Calculated properties

formula & symmetry & system & functional & remark & result \\
\hline
bare (0001)-oriented Ru & - & band of the Si-C stretch of CH3 bonded to Si (the lower in wavenumber of 2 such; one mode per cell) at the reacting site after the step SiMe3* → SiMe2* + Me* (earlier: SiMe3(NMe2) dissociates at its bond to NMe2), computational cell 1.0 nm² in area & rev-vdW-DF2 & not checked against measurements; the product may have lower forms & infrared band strength per cell for out-of-plane polarisation 1.0 km/mol \\
amorphous In-Zn oxide (In:Zn = 1:2) & - & Zn atom (bonded to 4 O; 3.92 Å from the defect) at an O vacancy (charge +2; the missing O was bonded to 4 Zn; nearest metals Zn at 2.0 Å, Zn at 2.1 Å, Zn at 2.3 Å, Zn at 2.5 Å and Zn at 3.5 Å) & DFT (r2SCAN) & not checked against measurements; a learned potential made the glass; includes a lasting rearrangement of the glass; without the cell's charged background, about 0.2 eV higher per unit of positive charge; with the core hole its sign may differ & initial-state zinc 1s core-electron binding energy minus its mean value in the film without defects 0.42 eV; ΔE_B(Zn 1s, initial state) with respect to the same site in the defect-free cell 0.04 eV \\
wurtzite GaN & - & F–Be complex (Fᵢ–Be_Ga), ground-state structure at each charge state q & DFT (r2SCAN) & not checked against measurements & algebraically smallest eigenvalue of P_ij, the elastic dipole tensor, in the 0 charge state (positive if the crystal expands) -2.2 eV; intermediate eigenvalue of the elastic dipole tensor in charge state 0 (positive for lattice expansion) -0.1 eV; largest principal value of the elastic dipole tensor in charge state 0 (positive for lattice expansion) 13.8 eV \\
pristine β-Si₃N₄(0001) & - & etch step PF3(g) → F (on 1 Si) + PF2 (on 1 N and 1 Si) (PF3 breaking its P-F bond), simulation box with 1.50 nm² in-plane area & RPBE//r2SCAN+rVV10 & not checked against measurements; the adsorbed state is a chemically bound adduct; the path starts from an adduct; the surface is metastable, as it has a lower form & ΔE_ads prior to reaction (< 0 when bound) -0.74 eV \\
a rearranged form of hydroxylated hexagonal La2O3(0001), with OH, after adsorbing 6.7 HCl per nm² & - & 1.20 nm² cell & r2SCAN+rVV10 & a rebuilt layer, which a real surface needn't reach; from a provisional projection & mean Cl-La bond order (ICOBI) for added Cl bonded to 3 La 0.33 \\
4H-SiC (P63mc) doped with beryllium to 1.3×10²¹ cm⁻³ (2.78% of the silicon sites) & - & neutral dopant in a periodic supercell, hexagonal site with 4 C neighbors, undoped r2SCAN lattice parameters, 3m site symmetry, without SOC & HSE06 on r2SCAN geometries & not checked against measurements; another form is close in energy, and other methods may prefer it; unreliable, as the coarse k-mesh may polarize the carriers falsely; its carriers are neither clearly free nor bound & minority-minus-majority spin splitting of the conduction band minimum (CBM) 0.005 eV \\
amorphous phase of In-Ga-Zn-O with 2:3:1 cation stoichiometry & - & Ga atom (neighbours O at 1.89, 1.92, 1.96 and 2.01 Å; H at 1.67 Å; nearest metal In at 3.13 Å; 1.67 Å from the defect) at interstitial H (charge -1; as H on metal; nearest metals Ga at 1.7 Å, In at 1.9 Å, Ga at 2.8 Å, Ga at 3.0 Å and Ga at 3.0 Å) & DFT (r2SCAN) & such values missed their lab check; a learned potential made the glass; usually not the lowest form at this charge & ⁷¹Ga quadrupole coupling constant (C_Q) -21.4 MHz; asymmetry parameter η of the electric field gradient tensor 0.36 \\
α-cristobalite SiO₂(101) surface with 4.9 single silanol groups per nm² & - & C atom (in C9H17N2O3Ti; bonded to H, O and 2 C; one of 2 alike) of the adsorbed product of the step O-Ti(C5H5)(NMe2)2* + O3 → O-Ti(NMe2)2(C5H5O3)* (earlier: TiCp(NMe2)3 binds at O-H and loses NMe2 as HNMe2), θ = 0.61 nm⁻² & r2SCAN+rVV10 & the product may have lower forms & r(C-H) 1.09 Å; r(C-O) 1.44 Å; minimum C–C bond length 1.53 Å; longest C–C bond length 1.56 Å; vertical distance above the highest heavy atom of the adsorbate-free surface 1.7 Å \\
first intermediate in the aqueous cleavage of the Si-Si bond of SiH(OH)2-SiH3 (a cluster model of silicon) by F⁻ with NH4⁺ & - & 3 further explicit waters, etchant at 1 mol/L, its parts already together, associative path; at this point: adduct & B3LYP-D4/C-PCM & - & length of the Si–Si bond to the leaving group 2.360 Å; length of the new Si-F bond 1.855 Å; angle of the new bond relative to the bond to the leaving group 84 ° \\
CH₃ on Al/Ni-terminated NiAl(110) in the presence of preadsorbed Al(CH₃) (3.2 × 10¹⁴ cm⁻²) & - & slab area 0.94 × 10⁻¹⁴ cm² per cell & rev-vdW-DF2 & - & q_ads (Bader) -0.64 e; ΔWF on adsorption -0.11 eV; top harmonic vibrational frequency of the adsorbed species 2998 cm⁻¹ \\
Ti2N & P42/mnm & Zn migration by the interstitial mechanism & DFT (r2SCAN) & not checked against measurements & migration energy along [001] 0.09 eV; E_m (3D) 2.57 eV; highest saddle-point energy along the Zn diffusion path relative to bulk Zn 4.07 eV \\
rutile (TiO₂) & - & Tc dopant on a Ti site, charge 0, spin 3/2, about D2h symmetry, nucleus: Ti with 6 O at 1.92 to 1.99 Å, 3.57 Å from the atom with the most spin, mean of 4 alike & hybrid DFT (HSE06) & hardly checked against measurements for such a metal & A_iso(⁴⁷Ti) -0.86 MHz; axial component of the ⁴⁷Ti hyperfine tensor, (A∥ − a_iso)/2 -0.20 MHz \\
(100)-oriented CaO with a clean surface & - & reaction CaCl2(TMEDA)* + 2 H* (on O) → Ca vacancy holding 2 H + CaCl2(TMEDA)(g) (TMEDA = tetramethylethylenediamine) at a top Ca atom (originally bonded to 5 O), periodic surface cell, 1.37 nm² in area & rev-vdW-DF2//r2SCAN+rVV10 & not checked against measurements; a state may be metastable & E_des of the etch product 2.90 eV \\
reaction Si2H6* → 2 SiH3* on Si-terminated C54-TiSi2(111) precovered with 3.9 (Cp) per nm² & - & slab area 1.82 × 10⁻¹⁴ cm² per cell & rev-vdW-DF2 & the layer has a lower arrangement that the search missed & TS bond distance of the cleaving Si–Si bond 2.76 Å; magnitude of the imaginary frequency at the transition state in the rigid-slab approximation 147 cm⁻¹; net Bader charge of the adsorbate at the transition state -0.53 e; zero-point vibrational energy correction to the forward reaction barrier -0.05 eV \\
diamond cubic Si & Fd-3m & Au on Si's site next to Se on Si's site, net spin 2 μB at charge +1 and 1 μB at charge 0 & DD-r2SCAN & the spin is unsure & generalized coordinate change ΔQ, charge states +1/0 2.52 amu^½ Å; largest atom displacement on changing charge state, +1/0 0.13 Å \\
B1 MgO & - & H–Ga complex (Hᵢ–Ga_Mg), q = 0, C3v & HSE06 at r2SCAN's lattice & - & length of the defect's H-Ga bond 1.461 Å \\